In₂AgPSe₂ [I-4m2] by r²SCAN+rVV10 → magnetic moment 0.0 μB/atom
Ta₂CN [P4/mmm] by r²SCAN, with independent particles → film's extinction coefficient k at 365 nm 1.62, film's refractive index n at 365 nm 1.35
OsRu₂V₅(001) surface [I4/mmm] by r²SCAN+rVV10 → work function 3.7 eV
La₅B₄N₉ [Pbcm] by HSE → theoretical least direct gap 2.20 eV, theoretical band gap with spin-orbit coupling 2.20 eV
GdCN₂F [Cmcm] by r²SCAN → shear modulus 50 GPa, Young's modulus 126 GPa
MgIrO4 [Cmmm] by r²SCAN → largest atomic moment 0.36 μB, magnetisation 0.18 T, size of the spin polarisation at Fermi level 100 %, lead of parallel spins over the best other order 14 meV per magnetic atom
VMnS₃ [R-3] by r²SCAN → magnetic moment 1.2 μB/atom
Ba₃IrC₃N₃ [P6₃/m] by r²SCAN → shear modulus 22 GPa, Young's modulus 58 GPa
Pt₃Ru [P4/mmm] by G0W0@r²SCAN → lifetime of electrons at 2 eV by G0W0 3.6 fs, inelastic mean free path of electrons at 2 eV by G0W0 4.5 nm, inelastic mean free path of electrons at 5 eV by G0W0 2.5 nm, lifetime of holes at 2 eV by G0W0 3.6 fs, inelastic mean free path of holes at 2 eV by G0W0 1.8 nm
Ni₂ZrSi₂(112) surface [I4/mmm], spin polarization neglected by r²SCAN → surface energy 2.1 J/m2
AlZnSr₂ [R3m] by r²SCAN+rVV10 (remark: the magnetic order is undecided) → magnetic moment 0.0 μB/atom
Ru₃Hf₅ [P4/mmm] by HSE06, intrinsic part, bands filled at 300 K → spin Hall conductivity in HSE06 192 ħ/e S/cm, spin Hall conductivity in HSE06 with the spin along its own flow 86 ħ/e S/cm
AlTa₃C [Cmcm] by r²SCAN → width of the hyperbolic range of photon energy 0.00 eV, chroma C* 4, lightness L* 76.7, redness a* 0.00, yellowness b* 4, least plasma energy over polarisations 2.58 eV
TaTlSe₃ [Pnma] by HSE06+D3 → theoretical band gap 0.4 eV
magnesium orthogermanate [Imma] by HSE → theoretical least direct gap 4.90 eV [experimental value: Mg2GeO4 (spinel, Fd-3m): optical gap = 5.1 eV (film, spectroscopic ellipsometry)]
SnNi₂Mg [Fm-3m] by r²SCAN, from the Fermi surface → mean plasma frequency 6.54 eV
Ta₂CaB₆ [Immm] by r²SCAN → density 7.78 g/cm³, energy above competing phases 136 meV/atom, cohesive energy 6.64 eV/atom, states at Fermi level 0.17 per eV per atom
Na2Zn2Si2O7 [Ama2] by r²SCAN → density 3.59 g/cm³, energy above competing phases -5 meV/atom, cohesive energy 5.05 eV/atom
LaCa₂N₂ [R-3m] by r²SCAN → density 3.68 g/cm³, energy above competing phases 22 meV/atom, cohesive energy 4.66 eV/atom, states at Fermi level 0.16 per eV per atom
YZnSn [P63/mmc] by r²SCAN → magnetic moment 0.0 μB/atom
ZrSnSe4 [P-3m1], temperature: 600, bands: hse06, carriers: electrons, doping: 19 by r²SCAN's bands fitted to HSE06's (with spin-orbit coupling) → band gap of the bands used, in HSE06 with spin-orbit coupling 0.93 eV
SnGeS4 [P2/m] by vdW-DF3-opt2 → magnetic moment 0.0 μB/atom
TaSb₃O₈ [P-1] by r²SCAN → shear modulus 70 GPa, Young's modulus 165 GPa
InCd₂AgS₄ [Cm] by r²SCAN+rVV10 → density 4.85 g/cm³, energy above competing phases 27 meV/atom, cohesive energy 3.23 eV/atom
Al₃CuHf₂ [R-3m] by r²SCAN → width of the hyperbolic range of photon energy 0.00 eV, chroma C* 2, lightness L* 76, redness a* -2, yellowness b* -1, least plasma energy over polarisations 3.77 eV
Ag₃PtY₄ [P4/mmm] by r²SCAN → magnetic moment 0.0 μB/atom
Pd₃Te₂(100) surface [Cmcm] by r²SCAN → work function 4.7 eV
Ba₉Nb₂OCN₁₀ [P-1] by r²SCAN → magnetic moment 0.0 μB/atom
Sn₂Ga₂Mg₂Ca [Immm] by r²SCAN → bulk modulus 50 GPa
CoLi₄SbO₆ [C2] by r²SCAN+U+rVV10 → density 4.83 g/cm³, energy above competing phases -9 meV/atom
calcium zirconium borate [R-3] by HSE → lattice thermal conductivity in HSE06 at 300 K in the best direction 7.72 W/(m K)
SnPbTe₂ [R-3m] by r²SCAN → volume 34 Å³/atom